First-principles data

transition-state theory on optB88-vdW//r2SCAN+rVV10 run on clean Cu(100) surface, reaction [C4H9S]* + Ru(EtCp)2 → EtCp* + [C4H9S]Ru(EtCp) (Ru(EtCp)2 = bis(ethylcyclopentadienyl)ruthenium) at a full inhibitor layer of butanethiol (bound by BuSH → C4H9S* + ½ H2; 5.9 per nm²), less one molecule per cell,, in-plane cell area 1.01 nm², pressure of the gas 10 Pa (remark: not checked against measurements; a higher saddle may lie on the way; an inhibitor lifts off the surface, over an unknown barrier; crowded by its periodic images; from a constrained structure, not a true saddle; includes a rearrangement of the surface; the reference layer relaxed to a lower form; the top may be a constrained point on the way into the layer; with estimated vibrations) finished: common logarithm of the forward reaction rate coefficient (per second, from the adsorbed state) at 250 °C = -16.1
transition-state theory on rev-vdW-DF2//r2SCAN+rVV10 run on clean W(110) surface, reaction HfCp(NMe2)3 → Hf(C5H5)(NMe2)2* + NMe2* (HfCp(NMe2)3 = (cyclopentadienyl)tris(dimethylamido)hafnium) at a full inhibitor layer of (dimethylamino)dimethyl(octyl)silane (bound by SiMe2(nOct)(NMe2) → SiC11H26N* + CH3*; 1.3 per nm²), in-plane cell area 1.48 nm², pressure of the gas 10 Pa (remark: not checked against measurements; an unconfirmed saddle; the inhibitors move aside, over an unknown barrier; the product can fall back, so it assumes a further step that takes 1 s; with estimated vibrations) finished: log10 of net reaction events per site per second at 150 °C, disregarding competing reactions = -28.2, log10 of net reaction events per site per second at 250 °C, disregarding competing reactions = -26.7, log10 of net reaction events per site per second at 350 °C, disregarding competing reactions = -25.6
r2SCAN+rVV10 run on amorphous WO3 with 4.1 OH per nm² (a model of tungsten's native oxide), carrying the product of O-H* + MoO2Br2 → O-MoO2Br* + HBr, reaction MoO2Br* + H2 → (MoO2Br·H2)* (with its H-H bond parted), 1.46 nm² cell (remark: not checked against measurements; a spin crossing wasn't calculated; one patch of a glass that a learned potential made; the path was followed in a higher electronic state) finished: activation barrier relative to the adsorbed state = 1.80 eV, apparent barrier (transition state vs. separated reactants) = 1.70 eV
optB88-vdW//r2SCAN+rVV10 run on amorphous SiO2 with 4.1 Si-CH3 per nm², tetrakis(ethylmethylamido)hafnium adsorbed, 1.45 nm² cell (remark: not checked against measurements; one patch of a glass that a learned potential made; the slab may have a lower form) finished: adsorption energy for molecular (undissociated) adsorption, negative if favorable = -1.23 eV
transition-state theory on HSE06-D3(BJ)//r2SCAN+rVV10 run on amorphous HfO2 with 6.7 OH/nm², reaction O-H* + Hf(MeCp)2Me(OMe) → O-Hf(MeCp)2Me* + MeOH (Hf(MeCp)2Me(OMe) = methoxo(methyl)bis(methylcyclopentadienyl)hafnium) at a full inhibitor layer of ethanol (bound by EtOH + OH* → C2H5O* + H2O; 5.9 per nm²), in-plane cell area 1.19 nm², pressure of the gas 10 Pa (remark: not checked against measurements; a surface atom is drawn up, over an unknown barrier; one patch of a glass that a learned potential made; the separated products may be too high; with estimated vibrations) finished: Arrhenius activation energy of the gaseous product's desorption step, 250 °C = 0.30 eV, log10[k_des(product) (s⁻¹)] at 250 °C = 12.8
r2SCAN+rVV10 run on bare TiN(100) surface, MoCl5 adsorbed on a full inhibitor layer of 1,2-ethanedithiol (bound by ethanedithiol → C2H5S2* + ½ H2; 3.4 per nm²), lateral cell area: 1.78 nm² (remark: not checked against measurements; it binds more strongly between the inhibitors; its electronic state is in doubt; the adsorbed precursor is ionized, so this holds only at about one per cell; the reference layer relaxed to a lower form) finished: adsorption energy for molecular (undissociated) adsorption, negative if favorable = -1.98 eV
transition-state theory on r2SCAN+rVV10 run on w-CoO(0001) with a bridging OH density of 5.7 × 10¹⁴ cm⁻² (Co native oxide model), Hf(NO3)4 adsorbed, lateral cell area: 1.40 nm² (remark: not checked against measurements; includes a rearrangement of the surface; the adsorbed molecule has a nearly broken bond) finished: Arrhenius activation energy of molecular desorption at 250 °C = 2.78 eV, log₁₀ of the Arrhenius prefactor for desorption of the intact molecule, in s⁻¹, at 250 °C = 18.3, log10 k_des (k_des in s⁻¹) for desorption of the intact molecule at 150 °C = -14.9, log10 k_des (k_des in s⁻¹) for desorption of the intact molecule at 250 °C = -8.5, log10 k_des (k_des in s⁻¹) for desorption of the intact molecule at 350 °C = -4.2, log10 k_des (k_des in s⁻¹) for desorption of the intact molecule at 450 °C = -1.1
transition-state theory on rev-vdW-DF2//r2SCAN+rVV10 run on amorphous Al2O3 with 7.2 OH/nm², reaction [C6H5O3P]H* + MoCl5 → [C6H5O3P]MoCl4* + HCl at a full inhibitor layer of phenylphosphonic acid (bound by PhPO3H2 + OH* → PC6H6O3* + H2O; 3.6 per nm²), less one molecule per cell,, in-plane cell area 1.11 nm², pressure of the gas 10 Pa (remark: not checked against measurements; an unconfirmed saddle; one patch of a glass that a learned potential made; the reference layer relaxed to a lower form; the slab has a lower form; with estimated vibrations) finished: log10 of net reaction events per site per second at 250 °C, disregarding competing reactions = -11.5, log10 of net reaction events per site per second at 400 °C, disregarding competing reactions = -9.5, log10 of net reaction events per site per second at 550 °C, disregarding competing reactions = -8.1
transition-state theory on optB88-vdW//r2SCAN+rVV10 run on a-Si3N4 with 4.3 NH2/nm² and 4.3 NH/nm², tris(acetylacetonato)iridium adsorbed, in-plane cell area 2.33 nm², pressure of the gas 10 Pa (remark: not checked against measurements; one patch of a glass that a learned potential made; the slab has a lower form) finished: log10 θeq of the intact molecule at 250 °C, neglecting reactions = -4.5
r2SCAN+rVV10 run on clean Ru(10-10) surface, inhibitor layer of butanethiol (bound by BuSH → C4H9S* + ½ H2), lateral cell area 0.92 nm², 1.1 molecules per square nanometre (remark: its electronic state is in doubt) finished: mean S-Ru bond length to the surface = 2.35 angstrom, mean net Bader charge of the largest adsorbed fragment per molecule = -0.28 e, Δμz of the cell relative to the uninhibited surface, with z along the outward normal and positive meaning positive end outward = 0.41 e Å